DFT results

Compound  Space group  System  Theory  Remark  Electronic density of states near the Fermi level (within about 0.4 eV) [states/eV per atom]
AgRhTe4  No. 10  neutral Te monovacancy (V_Te) (3-fold site), 24-atom host supercell  HISS  -  0.279
InY2Zn2  No. 127  -  r2SCAN+D3(BJ)  -  0.666
Sn7Ti10  No. 162  -  LDA  -  0.920
MgMoF6  R-3  -  r2SCAN  doubtful: the average over energy may be far from the value at the Fermi level itself, and can even change the other way  0.504